Calculated properties

According to rev-vdW-DF2//r²SCAN+rVV10, the removal of one surface atom as SiHF2(g) on H-terminated Si(110) (one H per top Si atom) with 1.6 HF per nm² adsorbed (1.25 nm² cell) (remark: not checked against measurements; a rebuilt layer, which a real surface needn't reach; an upper bound) has a lowest-energy removal cost among the sites examined, any ligands taken off the surface of 2.95 eV.